| Compound | Symmetry | Method | Remark | Energy of mixing ΔE_mix (reference states: InTe and InS, both in space group I4/mcm) [meV atom⁻¹] |
|---|---|---|---|---|
| orthorhombic ordered InTe0.5S0.5 | Ima2 | PET-MAD-S 1.6 (machine-learned potential) | doubtful: the cell and its end members may not have kept one structure | 26.68 |